First-principles data

1. strontium ruthenium rhodium antimonide (SrRuRhSb2) (space group I-4m2): DFT-r2SCAN magnitude of CQ(Sb) 141 MHz, Sb NQR frequency ν_NQR (highest line) 39.9 MHz
2. La2Mn2C2N (space group C2/m): DFT-r2SCAN magnitude of CQ(Mn) 23.8 MHz, Mn NQR frequency ν_NQR (highest line) 7.11 MHz, EFG tensor eigenvalue Vzz for C 1.07 ×10²¹ V/m², EFG asymmetry (C) 0.01, EFG tensor eigenvalue Vzz for N 0.43 ×10²¹ V/m², EFG asymmetry (N) 0.76
3. intermetallic Nb2MoSn (space group P4_2/mmc): DFT-r2SCAN magnitude of CQ(Mo) 0.841 MHz, Mo NQR frequency ν_NQR (highest line) 0.252 MHz, EFG tensor eigenvalue Vzz for Sn -3.09 ×10²¹ V/m², EFG asymmetry (Sn) 0.51
4. La5As4Br (space group I4/m): r²SCAN+rVV10 magnitude of CQ(Br) 9.31 MHz, Br NQR frequency ν_NQR (highest line) 4.66 MHz